According to transition-state theory on HSE06-D3(BJ)//r2SCAN+rVV10, the reaction O-H* + Ru(tmm)(CO)3 → O-Ru(CO)3(tmm·H)* (Ru(tmm)(CO)3 = tricarbonyl(trimethylenemethane)ruthenium) on GaN(0001) fully covered by OH and H$_2$O in a 3:1 ratio, one per top Ga site (1.05 nm² cell, gas at 10 Pa) (remark: r2SCAN+rVV10 missed its lab check on sticking probabilities; includes a surface proton's move; other bonds change too; the polar slab has an unscreened field; the slab has a lower form; with estimated vibrations) has a decadic logarithm of the reverse reaction rate constant, k in s⁻¹, at 250 °C of 6.1. According to transition-state theory on rev-vdW-DF2//r2SCAN+rVV10, the reaction C4H9S* + H2 → BuSH + H* at a full inhibitor layer of butanethiol (bound by BuSH → C4H9S* + ½ H2; 6.1 per nm²) on clean (110) facet of W (1.48 nm² cell, gas at 10 Pa) (remark: r2SCAN+rVV10 missed its lab check on layers' densities and losses; a higher saddle may lie on the way; a lower path may exist) has a decadic logarithm of the reverse reaction rate constant, k in s⁻¹, at 250 °C of 12.4 and a log10 of the reaction probability at 250 °C of -17.4. According to transition-state theory on optB88-vdW//r2SCAN+rVV10, the reaction C3H9OSi* + H2 → C3H10OSi + H* at a full inhibitor layer of (dimethylamino)trimethylsilane (bound by SiMe3(NMe2) + H* → SiC3H9* + C2H7N; 2.5 per nm²) on disordered RuO2 layer on Ru(0001), with 3.8 OH per nm² (a model of ruthenium's native oxide) (1.57 nm² cell, gas at 10 Pa) (remark: r2SCAN+rVV10 missed its lab check on layers' densities and losses; an unconfirmed saddle; its electronic state is in doubt; one patch of a glass that a learned potential made; the saddle covers only part of the step; the top comes before the co-reactant splits; with estimated vibrations) has a decadic logarithm of the reverse reaction rate constant, k in s⁻¹, at 250 °C of 6.2 and a log10 of the reaction probability at 250 °C of -6.2. According to transition-state theory on r2SCAN+rVV10, the reaction O-H* + MoO2(acac)2 → O-MoO2(acac)* + Hacac (MoO2(acac)2 = bis(acetylacetonato)dioxomolybdenum) at a full inhibitor layer of acetylacetone (enol) (bound by Hacac + OH* → C5H7O2* + H2O; 3.6 per nm²) on amorphous Al2O3 with 7.2 OH per nm² (1.11 nm² cell, gas at 10 Pa) (remark: not checked against measurements; one patch of a glass that a learned potential made; the slab has a lower form; with estimated vibrations) has a decadic logarithm of the reverse reaction rate constant, k in s⁻¹, at 250 °C of -5.6 and a log10 of the reaction probability at 250 °C of -25.0.